DFT-PBEsol gives YFeIn5 (space group P4/mmm) a lattice constant a of 4.529 Å, a lattice constant c of 7.452 Å, a density of 7.808 g/cm³ and a mean distance to the nearest neighbour of 2.835 Å.
r2SCAN+rVV10 predicts that rhombohedral Ge3SiC6 (space group R3m, no. 160) has a lattice constant a of 2.857 Å, a lattice constant c of 45.87 Å, a density of 4.886 g/cm³ and a mean distance to the nearest neighbour of 1.759 Å.
DFT-PBEsol predicts that ErP (space group Fm-3m) (+2.4% biaxial strain in the (110) plane) (remark: not the ground state) has a volume of 22 Å³/atom.
ADP (force field) gives hexagonal Cu5Ta (space group P-62m, no. 189) (remark: doubtful: it relaxed to a cell whose proportions differ from the given one's by over 8%) a bulk modulus of 310 GPa.